DFT results

We ran DFT-r2SCAN on Co solute at the (11$\bar{2}$3)[1$\bar{1}$00] symmetrical tilt grain boundary in hcp Ru (replacing Ru at the most open boundary site, coverage of one solute atom per 0.83 nm²) (remark: this method missed its lab check) and found that its impurity segregation energy with respect to the substitutional position in bulk Ru (negative = attractive) is -0.30 eV.